compound & system & functional & lattice constant a [Å] & lattice constant b [Å] & lattice constant c [Å] & mean distance from the doped site to its 2 nearest neighbours [Å] & change in volume per atom [%] \\
\hline
thortveitite-type indium germanate & substitutional nitrogen impurity at the oxygen site (site 2 of 3), 4.76% N & DFT (PBE) & 6.735 & 9.010 & 5.033 & 1.840 & 0.107 \\